Q: What does PBEsol+SOC give for La2Co4SbAs3 (space group Amm2) (remark: doubtful: it includes the strain energy of another functional's geometry)?
A: The ΔH_mix relative to LaCo2As2 (I4/mmm) and LaCo2Sb2 (I4/mmm) is 9.255 meV/atom.